crystal & functional & E − E$_{initial}$ [eV] \\
\hline
Si: silicon with 1 B and 3 N added, and 3 Si removed, structure 7c1ebe & PBEsol & -0.50 \\